Computed values

amorphous InGaZnO$_4$, 24 Zn atoms, defect-free, quenched sample 5 | r²SCAN (remark: such values missed their lab check; a learned potential made the glass) | mean size of the quadrupole coupling C_Q of ⁶⁷Zn (over all) 19.5 MHz | mean size of the quadrupole coupling C_Q of ⁶⁷Zn (over the 13 bonded to 4 O) 21.2 MHz | mean size of the quadrupole coupling C_Q of ⁶⁷Zn (over the 10 bonded to 5 O) 17.6 MHz